DFT results

substitutional Sb at the Mo site 3.1 Å below the Si-terminated (112) surface of tetragonal MoSi2; rev-vdW-DF2 (remark: metastable, as a structure with a displaced host atom lies lower); height of Sb above the clean surface's top atoms: -2.64 Å; displacement of Sb from the lattice site: 0.44 Å; distance from Sb to the nearest Si: 2.74 Å; distance from Sb to the nearest Mo: 2.91 Å; Bader charge of Sb: 0.15 e; largest displacement of a host atom: 1.12 Å
Sb in place of one Ti atom 4.5 Å below the Ti(0001) surface; rev-vdW-DF2 (remark: magnetic, but relaxed without spin); height of Sb above the clean surface's top atoms: -4.46 Å; displacement of Sb from the lattice site: 0.07 Å; distance from Sb to the nearest Ti: 2.90 Å; Bader charge of Sb: -1.65 e; largest displacement of a host atom: 0.11 Å
single antimony solute atom on a substitutional site 3.9 Å below the (100) surface of palladium; rev-vdW-DF2; height of Sb above the clean surface's top atoms: -3.83 Å; displacement of Sb from the lattice site: 0.05 Å; distance from Sb to the nearest Pd: 2.77 Å; Bader charge of Sb: 0.79 e; largest displacement of a host atom: 0.09 Å
single antimony solute atom on a substitutional site 1.5 Å below the (100) surface of tungsten; rev-vdW-DF2; height of Sb above the clean surface's top atoms: -0.73 Å; displacement of Sb from the lattice site: 0.74 Å; distance from Sb to the nearest W: 2.89 Å; Bader charge of Sb: -0.30 e; largest displacement of a host atom: 0.79 Å
single antimony solute atom on a substitutional site 2.1 Å below the (111) surface of copper; rev-vdW-DF2; height of Sb above the clean surface's top atoms: -1.98 Å; displacement of Sb from the lattice site: 0.08 Å; distance from Sb to the nearest Cu: 2.61 Å; Bader charge of Sb: 0.20 e; largest displacement of a host atom: 0.26 Å
substitutional Sb at the Co site 4.3 Å below the Co/Si-terminated CoSi(100) surface; rev-vdW-DF2 (remark: metastable, as a structure with a displaced host atom lies over 1 eV lower); height of Sb above the clean surface's top atoms: -3.97 Å; displacement of Sb from the lattice site: 0.40 Å; distance from Sb to the nearest Co: 2.48 Å; distance from Sb to the nearest Si: 2.52 Å; Bader charge of Sb: 0.26 e; largest displacement of a host atom: 1.19 Å
(100) face of rhodium with one antimony atom incorporated substitutionally in its first atomic layer; rev-vdW-DF2; height of Sb above the clean surface's top atoms: 0.35 Å; displacement of Sb from the lattice site: 0.35 Å; distance from Sb to the nearest Rh: 2.76 Å; Bader charge of Sb: 0.45 e; largest displacement of a host atom: 0.05 Å
Sb in place of one Ru atom in the top plane of the stepped Ru(10-15) surface; rev-vdW-DF2; height of Sb above the clean surface's top atoms: 0.33 Å; displacement of Sb from the lattice site: 0.33 Å; distance from Sb to the nearest Ru: 2.80 Å; Bader charge of Sb: 0.12 e; largest displacement of a host atom: 0.11 Å
Sb in place of one Si atom 2.7 Å below the Si-terminated IrSi(011) surface, axes b < a < c; rev-vdW-DF2; height of Sb above the clean surface's top atoms: -2.48 Å; displacement of Sb from the lattice site: 0.20 Å; distance from Sb to the nearest Ir: 2.56 Å; distance from Sb to the nearest Si: 2.94 Å; Bader charge of Sb: 0.91 e; largest displacement of a host atom: 0.45 Å